Calculated properties

W5Mo7 (space group P2/m), neutral interstitial C, supercell of 24 atoms, under tungsten-rich conditions
functional: GGA-PBEsol
E_form: 1.61 eV

SrGe2 (space group R-3m), neutral vacant Ge site (site 2 of 2), supercell of 24 atoms, under germanium-rich conditions
functional: PET-OMAD-S (machine-learned potential)
E_form: 0.76 eV